Computed values

Formula & Space group & Case & Functional & Remark & Result \\
\hline
Heusler GaZrNi$_2$ & #225 & - & r2SCAN & - & mean formation energy of a set of vacancies -0.14 eV \\
(20$\bar{2}$5)-oriented Cs$_2$GeTe$_3$O$_{12}$ surface & #166 & - & r2SCAN & may be polar & surface energy per unit area 1.18 J m⁻² \\
Ti$_3$CO$_2$ & #70 & - & RPBE & - & RPBE-calculated hydrogen adsorption energy ΔE_H* -0.16 eV; energy of adsorption of OH (GGA-RPBE) -1.387 eV; relative adsorption energy E$_{ad}$(H) − E$_{ad}$(OH) at the RPBE level 1.23 eV \\
HfTi2O & Cmmm & (130) surface & r2SCAN & - & work function Φ 4.38 eV \\
nickel orthotitanate (Ni$_2$TiO$_4$) & #227 & - & r2SCAN & - & density 5.29 g/cm^3; energy relative to the most stable decomposition products 0 meV/atom; atomization energy per atom 5.72 eV atom⁻¹ \\
(11$\bar{1}$)-oriented InBiS$_2$ surface & #11 & - & r2SCAN & - & surface energy per unit area 0.19 J m⁻² \\
bismuth tetratitanate (Bi$_2$Ti$_4$O$_{11}$) & #12 & - & HSE06 & - & net spin moment 0.00 μ_B/atom \\
CuGeAsS & R3m & - & r2SCAN+rVV10 & - & elongation of the crystal's equilibrium form 1; Wulff shape flatness 1.432; surface area fraction of the dominant form on the equilibrium crystal shape 35 %; area-averaged γ of the equilibrium crystal shape (ECS) 0.69 J m⁻²; ΔE$_f$ (5 nm particle) -0.148 eV atom⁻¹; sphericity (Wulff construction) 0.90 \\
ZnIn2SnO6 & R3 & - & HSE06 & - & computed smallest valence-to-conduction band separation at the same k-point 3.02 eV \\
calcium nitride (Ca$_3$N$_2$) & #167 & - & HSE06 & - & volume per atom 18.1 Å³/atom \\
InCu$_2$BSe$_4$ & #82 & - & r2SCANh & - & E$_{form}$ -0.40 eV atom⁻¹ \\
Pd13Sn2 & P-1 & (2-10) surface & RPBE & - & work function Φ 4.82 eV \\